Computed values

monoclinic CuAg3Cd2I8 in C2, monoclinic by HLE16 => direction-averaged hole mass mh (harmonic mean) 1.442 m_0
tetragonal PtPd4Ni4 in I4/mmm, tetragonal, Au on the Ni site (Au_Ni), substitution level 1/12 by r²SCAN => substitutional energy 0.01 eV
K4AuBr2Cl in P2/m by r²SCAN => average bond length from K to its 6 closest atoms 3.275 angstrom
Hf3ZrN4 in C2/c by PET-OMat-S (machine-learned potential) => Hill shear modulus 134.5 GPa, isotropic Young's modulus in the Voigt–Reuss–Hill (VRH) scheme 342.0 GPa, ω_max(Γ) of the simulation cell 505.1 cm^-1, Hill-averaged Poisson ratio 0.271, longitudinal sound velocity vl (polycrystalline) 5.967 km s⁻¹, transverse sound velocity vt of the polycrystalline aggregate 3.343 km s⁻¹
tetragonal Sr2AlBiO6(100) surface in I4/m, tetragonal, 5.6 Å slab by HSE => average nearest-neighbor distance 1.983 angstrom, film thickness (nucleus to nucleus) 5.121 angstrom, shortest interatomic distance 1.727 angstrom
Fe2Co4CGe2, (101) slab, around 12 Å thick, {111} surface in the parent cubic setting, substitutional Pt on the outermost Co sites by GGA-PBEsol => density of electronic states g(E) within roughly 0.2 eV on either side of the Fermi level 0.849 states/eV per atom, electron spin polarization in an energy window around EF -8.63 %, maximum site-projected spin moment 1.274 μ_B
Au6Cu5 in Immm, Ag substituting for Au (next to 5 Au and 6 Cu), 1 in 18 by r²SCAN => substitutional energy 0.19 eV
Fe7Ni3, (100) film, about 13 Å thick ({110} on the underlying cubic axes), with Co for the outermost Fe by HSE => calculated band gap 0.00 eV